- rearranged configuration of F-bearing a-Al2O3 after HF adsorption at 7.2 molecules/nm², 1.11 nm^2 surface supercell: HSE06//r²SCAN+rVV10 (remark: a rebuilt layer, which a real surface needn't reach; one patch of a glass that a learned potential made) E_vac(modified) − E_vac(unmodified), each relative to the potential deep in the slab -0.16 eV
- Σ21 (541)[-111] symmetric tilt grain boundary in bcc Ta: r2SCAN (remark: this method missed its lab check) grain boundary formation energy 1.184 J m⁻², area-normalised excess volume 0.08 Å